Calculated properties

- SrO2 (space group I4/m): DFT (r2SCAN) magnetic moment 0.0 μB/atom